HfZrO4 (space group Pc), Sc on Hf's site next to a vacancy of O, on the O site with 2 Hf + 1 Zr neighbours at a mean 2.11 Å, net spin 1 μB at charge 0 and 0 μB at charge -1, in a metastable form at charge -1
functional: HISS
remark: this method missed its lab check
transition level above valence band (0/-1): 5.16 eV
transition level below conduction band (0/-1): 1.34 eV